First-principles data

formula, case, functional, remark, result
"GeH(GeH3)2-GeH3 + ClO⁻ reaction (aqueous Ge-Ge oxidation, cluster model of Ge)", "microsolvated by 3 additional waters, 1 mol/L etchant, concerted oxidation", PBE0-D3(BJ)/SMD//B3LYP-D4, this method missed its lab check, "G(reactant complex) − G(separated reactants) at 25 °C 25.9 kJ/mol; Gibbs energy of the transition state relative to the separated reactants (2 Ge-O bonds form, Ge-Ge breaks and O-Cl breaks, 25 °C) 110.1 kJ/mol; Gibbs free energy of the product complex relative to the separated reactants at 25 °C -275.8 kJ/mol"
Si–O bond-breaking reaction of the HF2⁻ anion with the silylated oxide or low-κ film model cluster Si(CH2CH2CF3)(CH3)2-OSiH3 in water, "1 M etchant, 3 more waters treated explicitly, associative channel", ωB97M-V/SMD//B3LYP-D4, this method missed its lab check, "G(reactant complex) − G(separated reactants) at 25 °C 35.2 kJ/mol; ΔG‡(TS1) relative to separated reactants (Si–F formation + 2 H transfers, 25 °C) 84.4 kJ/mol; Gibbs free energy of the intermediate (adduct) relative to the separated reactants at 25 °C 74.3 kJ/mol; ΔG‡ of the second TS (Si–O scission with H transfer, 25 °C) measured from the separated reactants 79.2 kJ/mol; Gibbs free energy of the product complex relative to the separated reactants at 25 °C 28.2 kJ/mol"
oxidative attack of H2O2 on the Ga–P bond of the Ga(OH)2(H2O)–PH2 cluster model of GaP in water, "1 extra explicit H2O, 1 M etchant, multistep oxidation", r2SCAN-D4/SMD//B3LYP-D4, this method missed its lab check; includes the metal's uptake of water; the metal may hold too few waters, "G(reactant complex) − G(separated reactants) at 25 °C -7.7 kJ/mol; Gibbs free energy of the first transition state (Ga-O bond formation) relative to the separated reactants at 25 °C 25.3 kJ/mol; free energy of intermediate 1 (bond not yet cleaved, new ligand other than water bound to the metal) at 25 °C with respect to the separated reactants 8.1 kJ/mol; relative Gibbs energy of TS2 (3 H transfers, 25 °C, separated reactants = 0) 51.4 kJ/mol; ΔG of the second intermediate vs. separated reactants (bond intact, new ligand other than H2O on the metal, 25 °C) 10.8 kJ/mol; relative Gibbs free energy G_rel of TS3 versus separated reactants, P-O formation, Ga-P and O-O bond breaking and H transfer, 25 °C 39.1 kJ/mol"
HCl-mediated Al–N bond scission in the AlN model cluster AlCl2(H2O)-NHAl(OH)2(H2O) in water, "3 more waters included explicitly, 1 mol dm⁻³ etchant with its components already associated, metal first takes up the new ligand", LC-ωPBE-D3(BJ)/SMD//B3LYP-D4, "this method missed its lab check; a structure keeps a stray imaginary mode; includes the metal's uptake of water; the metal may hold too few waters; forms with a further bridge, which can be much lower, were left out", G(reactant complex) − G(separated reactants) at 25 °C -39.9 kJ/mol
the aqueous oxidation of the Si-Si bond of SiH3-SiH3 (a cluster model of silicon) by HO2⁻, "2 further explicit waters, etchant at 1 mol/L, multistep oxidation", DLPNO-CCSD(T)/CBS//B3LYP-D4 plus ωB97M-V/SMD solvation, this method missed its lab check, "G(reactant complex) − G(separated reactants) at 25 °C 32.7 kJ/mol; Gibbs free energy of the first transition state (Si-O bond formation) relative to the separated reactants at 25 °C 33.9 kJ/mol; G(intermediate) − G(separated reactants) with the bond still intact at 25 °C 32.6 kJ/mol; Gibbs free energy of TS2 (Si–O bond formation, Si–Si and O–O bond cleavage) relative to the separated reactants at 25 °C 48.9 kJ/mol; Gibbs free energy of the product complex relative to the separated reactants at 25 °C -504.0 kJ/mol"
the aqueous cleavage of the Sc-N bond of ScF2(H2O)-NHSc(OH)2(H2O) (a cluster model of ScN) by H3PO4, "3 further explicit waters, etchant at 1 mol/L, a path on which the metal first binds the new group", LC-ωPBE-D3(BJ)/SMD//B3LYP-D4, "this method missed its lab check; includes the metal's uptake of water; the metal may hold too few waters; forms with a further bridge, which can be much lower, were left out", "G(reactant complex) − G(separated reactants) at 25 °C -120.4 kJ/mol; Gibbs free energy of the first transition state (Sc-O bond formation) relative to the separated reactants at 25 °C -108.8 kJ/mol; G_rel of the intermediate after coordination of a new non-water ligand to the metal and before bond cleavage (25 °C, reference: separated reactants) -147.4 kJ/mol; ΔG‡ of the second TS (Sc–N scission with H transfer, 25 °C) measured from the separated reactants -89.6 kJ/mol; Gibbs free energy of the product complex relative to the separated reactants at 25 °C -193.6 kJ/mol"
aqueous-phase scission of the hafnium–oxygen bond in Hf(OH)3-OHf(OH)3 (a molecular model for HfO2) by H2O2 (whose oxygen–oxygen bond stays intact), "3 extra explicit H2O, [etchant] = 1 M, incoming ligand coordinates to the metal first", ωB97M-V/SMD//B3LYP-D4, "this method missed its lab check; includes the metal's uptake of water; the metal may hold too few waters; forms with a further bridge, which can be much lower, were left out", "G(reactant complex) − G(separated reactants) at 25 °C -86.3 kJ/mol; Gibbs free energy of the first transition state (Hf-O bond formation) relative to the separated reactants at 25 °C -77.8 kJ/mol; free energy of intermediate 1 (bond not yet cleaved, new ligand other than water bound to the metal) at 25 °C with respect to the separated reactants -101.9 kJ/mol; ΔG of the second intermediate vs. separated reactants (bond intact, new ligand other than H2O on the metal, 25 °C) -122.2 kJ/mol; third-intermediate free energy relative to infinitely separated reactants (non-water ligand added to the metal, bond still intact, T = 25 °C) -120.7 kJ/mol; ΔG(TS4) vs. separated reactants (Hf–O cleavage, 25 °C) -62.9 kJ/mol"
Ge-H oxidation of GeH3-H by H2SO5(aq), "3 more explicit waters, c(etchant) = 1 mol/L, etchant preassembled, oxidation in one step", r2SCAN-D4/SMD//B3LYP-D4, this method missed its lab check, "G(reactant complex) − G(separated reactants) at 25 °C 28.2 kJ/mol; TS free energy vs. isolated reactants (Ge-O and H-O made, Ge-H and O-O broken, with H transfer) at 25 °C 65.8 kJ/mol; Gibbs free energy of the product complex relative to the separated reactants at 25 °C -358.8 kJ/mol"
the aqueous cleavage of the Si-O bond of Si(OH)3-OGa(OH)2(H2O) (a cluster model of a silicate of Ga) by HF, "3 further explicit waters, etchant at 1 mol/L, associative path", PBE0-D3(BJ)/SMD//B3LYP-D4, "this method missed its lab check; includes the metal's uptake of water; the metal may hold too few waters; forms with a further bridge, which can be much lower, were left out", G(reactant complex) − G(separated reactants) at 25 °C -2.3 kJ/mol
Ge–Si bond cleavage in Ge(SiH3)2(OH)-SiH3 (SiGe cluster model) by HF2⁻ and NH4⁺ in aqueous solution, "reactants plus 3 explicit H2O, preformed etchant complex conc. 1 M, direct non-adduct route", PBE0-D3(BJ)/SMD//B3LYP-D4, this method missed its lab check, "G(reactant complex) − G(separated reactants) at 25 °C 15.1 kJ/mol; relative Gibbs energy ΔG of the intermediate (bond cleaved, incoming group bound to the central atom, 25 °C, separated reactants as zero) 152.9 kJ/mol; Gibbs free energy of the product complex relative to the separated reactants at 25 °C 19.0 kJ/mol"
aqueous cleavage of the Ge-Ge bond of GeH3-GeH3 (a cluster model of germanium) by HF with H3O⁺, "reactants plus 3 explicit H2O, preformed etchant complex conc. 1 M, direct non-adduct route", r2SCAN-D4/SMD//B3LYP-D4, this method missed its lab check, G(reactant complex) − G(separated reactants) at 25 °C 31.2 kJ/mol; Gibbs free energy of the product complex relative to the separated reactants at 25 °C 27.6 kJ/mol
"reaction SiF3-OSn(OH)3 + HF + H3O⁺ (aqueous Si–O cleavage, Sn silicate cluster model)", "3 more waters included explicitly, 1 mol dm⁻³ etchant with its components already associated, proceeds associatively", PBE0-D3(BJ)/SMD//B3LYP-D4, "this method missed its lab check; includes the metal's uptake of water; the metal may hold too few waters; forms with a further bridge, which can be much lower, were left out", "G(reactant complex) − G(separated reactants) at 25 °C -49.2 kJ/mol; free energy of TS1 (Si–F formation with H transfer) relative to the isolated reactants at 25 °C -23.5 kJ/mol; ΔG(INT1, adduct) at 25 °C relative to separated reactants -46.7 kJ/mol; Gibbs free energy of the second transition state (H transfer) relative to the separated reactants at 25 °C -26.8 kJ/mol; relative Gibbs energy of the adduct INT2 (25 °C, separated reactants as zero) -37.0 kJ/mol; relative Gibbs energy of the third transition state (Si-O bond formation, 25 °C, separated reactants = 0) -25.4 kJ/mol"
the aqueous cleavage of the Si-C bond of SiF3-CH2CH2SiH3 (a cluster model of SiC or SiCO) by OH⁻, "3 further explicit waters, etchant at 1 mol/L, associative path", ωB97M-V/C-PCM//B3LYP-D4, this method missed its lab check, "G(reactant complex) − G(separated reactants) at 25 °C 38.8 kJ/mol; Gibbs free energy of the intermediate (adduct) relative to the separated reactants at 25 °C -56.1 kJ/mol; ΔG‡_TS2 vs. infinitely separated reactants, Si-O formation, Si-C scission and H transfer, 25 °C 83.4 kJ/mol; Gibbs free energy of the product complex relative to the separated reactants at 25 °C -157.6 kJ/mol"
the aqueous cleavage of the Si-N bond of SiF3-NHSiH3 (a cluster model of silicon nitride) by F⁻, "4 further explicit waters, etchant at 1 mol/L, associative path", DLPNO-CCSD(T)/CBS//B3LYP-D4 plus ωB97M-V/SMD solvation, this method missed its lab check, "G(reactant complex) − G(separated reactants) at 25 °C 18.1 kJ/mol; Gibbs free energy of the first transition state (Si-F bond formation) relative to the separated reactants at 25 °C 24.8 kJ/mol; ΔG(INT1, adduct) at 25 °C relative to separated reactants -31.6 kJ/mol; ΔG(separated reactants → transition state 2) for forming the Si–O bond at 25 °C 1.5 kJ/mol; relative Gibbs energy of the adduct INT2 (25 °C, separated reactants as zero) 2.3 kJ/mol; ΔG(separated reactants → TS3) at 25 °C with 2 H transfers in TS3 20.9 kJ/mol"
aqueous cleavage of the Si-Si bond of Si(OH)3-SiH2CH3 (a cluster model of carbon-doped silicon) by HF, "1 M etchant, 3 more waters treated explicitly, associative channel", LC-ωPBE-D3(BJ)/SMD//B3LYP-D4, this method missed its lab check, G(reactant complex) − G(separated reactants) at 25 °C 20.0 kJ/mol; Gibbs free energy of the first transition state (Si-F bond formation) relative to the separated reactants at 25 °C 60.2 kJ/mol; Gibbs free energy of the intermediate (adduct) relative to the separated reactants at 25 °C 56.7 kJ/mol; Gibbs energy at 25 °C of the second activated complex (Si–Si bond scission and 3 hydrogen transfers) taking the separated reactants as zero 121.5 kJ/mol; Gibbs free energy of the product complex relative to the separated reactants at 25 °C -104.5 kJ/mol
H3PO4-mediated Al–N bond scission in the AlN model cluster AlF2(H2O)-NHAl(OH)2(H2O) in water, "3 extra explicit H2O, [etchant] = 1 M, incoming ligand coordinates to the metal first", PBE0-D3(BJ)/SMD//B3LYP-D4, "this method missed its lab check; includes the metal's uptake of water; the metal may hold too few waters; forms with a further bridge, which can be much lower, were left out", "G(reactant complex) − G(separated reactants) at 25 °C -30.3 kJ/mol; Gibbs free energy of the first transition state (Al-O bond formation) relative to the separated reactants at 25 °C -5.0 kJ/mol; G_rel of the intermediate after coordination of a new non-water ligand to the metal and before bond cleavage (25 °C, reference: separated reactants) -44.8 kJ/mol; Gibbs free energy of the product complex relative to the separated reactants at 25 °C -101.8 kJ/mol"
F⁻-induced Zr–O bond scission in the ZrO2 model cluster Zr(OH)3-OZr(OH)3 in water, "2 extra explicit H2O, [etchant] = 1 M, incoming ligand coordinates to the metal first", r2SCAN-D4/SMD//B3LYP-D4, "this method missed its lab check; includes the metal's uptake of water; the metal may hold too few waters; forms with a further bridge, which can be much lower, were left out", "G(reactant complex) − G(separated reactants) at 25 °C -44.7 kJ/mol; Gibbs free energy of the first transition state (Zr-F bond formation) relative to the separated reactants at 25 °C -26.8 kJ/mol; free energy of intermediate 1 (bond not yet cleaved, new ligand other than water bound to the metal) at 25 °C with respect to the separated reactants -86.6 kJ/mol; Gibbs free energy of the second transition state (H transfer) relative to the separated reactants at 25 °C -44.4 kJ/mol; ΔG of the second intermediate vs. separated reactants (bond intact, new ligand other than H2O on the metal, 25 °C) -83.4 kJ/mol; Gibbs free energy change from the isolated reactants to transition state 3 (zirconium–oxygen bond scission) at 25 °C -37.5 kJ/mol"
the aqueous cleavage of the In-N bond of In(OH)2(H2O)-NHIn(OH)2(H2O) (a cluster model of InN) by HF, "3 further explicit waters, etchant at 1 mol/L, a path on which the metal first binds the new group", LC-ωPBE-D3(BJ)/SMD//B3LYP-D4, "this method missed its lab check; includes the metal's uptake of water; the metal may hold too few waters; forms with a further bridge, which can be much lower, were left out", "G(reactant complex) − G(separated reactants) at 25 °C -57.8 kJ/mol; ΔG‡ of the second TS (In–N scission with H transfer, 25 °C) measured from the separated reactants -3.0 kJ/mol; Gibbs free energy of the product complex relative to the separated reactants at 25 °C -77.4 kJ/mol"
the aqueous cleavage of the Sn-O bond of Sn(OH)3-OSn(OH)3 (a cluster model of SnO2) by acid hydrolysis with H3O⁺, "6 further explicit waters, etchant at 1 mol/L, hydrolysis", ωB97M-V/SMD//B3LYP-D4, "this method missed its lab check; includes the metal's uptake of water; the metal may hold too few waters; forms with a further bridge, which can be much lower, were left out", "G(reactant complex) − G(separated reactants) at 25 °C -131.3 kJ/mol; Gibbs energy of the transition state relative to the separated reactants (Sn-O breaks and 2 H transfers, 25 °C) -69.1 kJ/mol; Gibbs free energy of the product complex relative to the separated reactants at 25 °C -103.9 kJ/mol"
the aqueous cleavage of the Si-O bond of Si(CF3)(OH)2-OSiH3 (a cluster model of a low-k film or a silane's monolayer) by F⁻, "3 further explicit waters, etchant at 1 mol/L, associative path", LC-ωPBE-D3(BJ)/SMD//B3LYP-D4, this method missed its lab check, G(reactant complex) − G(separated reactants) at 25 °C 10.9 kJ/mol; Gibbs free energy of the first transition state (Si-F bond formation) relative to the separated reactants at 25 °C 27.5 kJ/mol; Gibbs free energy of the intermediate (adduct) relative to the separated reactants at 25 °C -11.2 kJ/mol; ΔG(isolated reactants → transition state 2) for cleavage of the Si–O bond at 25 °C 69.9 kJ/mol; Gibbs free energy of the product complex relative to the separated reactants at 25 °C 2.7 kJ/mol
Si–Cl bond scission via acid hydrolysis with H3O⁺(aq) in the post-halogen-etch silicon model cluster Si(SiH3)3–Cl, "1 M etchant, 4 more waters treated explicitly, associative channel", ωB97M-V/C-PCM//B3LYP-D4, "this method missed its lab check; probably too high, as the hydronium must stay beside the bond", G(reactant complex) − G(separated reactants) at 25 °C 38.0 kJ/mol; Gibbs free energy of the intermediate (adduct) relative to the separated reactants at 25 °C 54.5 kJ/mol; Gibbs free energy of TS2 (Si–Cl bond cleavage with 2 H transfers) relative to the separated reactants at 25 °C 68.5 kJ/mol; Gibbs free energy of the product complex relative to the separated reactants at 25 °C 63.8 kJ/mol
Zr-N bond-breaking reaction in wet etching of an oxidized zirconium nitride surface (modeled as the cluster Zr(OH)3-NHZr(OH)3) by aqueous HF2⁻, "3 extra explicit H2O, [etchant] = 1 M, incoming ligand coordinates to the metal first", ωB97M-V/SMD//B3LYP-D4, "this method missed its lab check; includes the metal's uptake of water; the metal may hold too few waters; forms with a further bridge, which can be much lower, were left out", "G(reactant complex) − G(separated reactants) at 25 °C -134.3 kJ/mol; Gibbs free energy of the first transition state (Zr-F bond formation) relative to the separated reactants at 25 °C -117.1 kJ/mol; free energy of intermediate 1 (bond not yet cleaved, new ligand other than water bound to the metal) at 25 °C with respect to the separated reactants -180.6 kJ/mol; ΔG(separated reactants → transition state 2) for forming the Zr–F bond at 25 °C -158.7 kJ/mol; ΔG of the second intermediate vs. separated reactants (bond intact, new ligand other than H2O on the metal, 25 °C) -222.1 kJ/mol; Gibbs free energy change from the isolated reactants to transition state 3 (zirconium–nitrogen bond scission) at 25 °C -157.1 kJ/mol"
Si-O acid hydrolysis of Si(OH)3-OH by H3O⁺(aq), "1 M etchant, 2 more waters treated explicitly, associative channel", DLPNO-CCSD(T)/CBS//B3LYP-D4 plus ωB97M-V/SMD solvation, "this method missed its lab check; probably too high, as the hydronium must stay beside the bond", "G(reactant complex) − G(separated reactants) at 25 °C 29.7 kJ/mol; Gibbs free energy of the first transition state (Si-O bond formation) relative to the separated reactants at 25 °C 56.4 kJ/mol; Gibbs free energy of the intermediate (adduct) relative to the separated reactants at 25 °C 52.2 kJ/mol; ΔG‡ of the second TS (Si–O scission with H transfer, 25 °C) measured from the separated reactants 60.8 kJ/mol; Gibbs free energy of the product complex relative to the separated reactants at 25 °C 29.7 kJ/mol"
aqueous cleavage of the Si-O bond of SiH(CH3)2-OSiH3 (a cluster model of a silylated oxide or low-k film) by HF with H3O⁺, "reactants plus 3 explicit H2O, preformed etchant complex conc. 1 M, direct non-adduct route", LC-ωPBE-D3(BJ)/SMD//B3LYP-D4, this method missed its lab check, G(reactant complex) − G(separated reactants) at 25 °C 30.2 kJ/mol; free-energy barrier from the separated reactants at 25 °C for forming Si–F and breaking Si–O with 2 H transfers 71.5 kJ/mol; Gibbs free energy of the product complex relative to the separated reactants at 25 °C 17.8 kJ/mol